| Compound | Space group | Theory | Remark | Electron effective mass [electron masses] |
|---|---|---|---|---|
| Pb3CdTe4 | C2/m | TASK | - | 0.18 |
| hexagonal Se₃TeW₂ | P-6m2, No. 187 | r²SCAN+D3(BJ) | doubtful | 0.46 |
| monoclinic Ga₂Li₂SSe₃ | C2, No. 5 | GGA-PBEsol | - | 0.25 |
| rhombohedral H₆RuSrZn | R3m, No. 160 | GGA-PBEsol | - | 0.80 |
| tetragonal K₂Na₄Rb₂S₃Se | I4mm, No. 107 | r²SCAN+D4 | - | 0.30 |
| rhombohedral Sc₂Se₂Te | R-3m, No. 166 | LDA (VWN) | - | 0.71 |
| orthorhombic BeS₄SeZn₄ | Imm2, No. 44 | optPBE-vdW | - | 0.19 |
| tetragonal AsGaO₂S | P4mm, No. 99 | rVV10 | - | 0.24 |
| BaMg2As2O8 | R-3 | N12 | - | 0.48 |
| tetragonal AgAl₂CuTe₄ | I-42m, No. 121 | LDA | - | 0.10 |
| HgZn7S6Te2 | P3m1 | r²SCAN | - | 0.17 |
| rhombohedral LaNaTe₂ | R-3m, No. 166 | r²SCAN+D4 | - | 0.51 |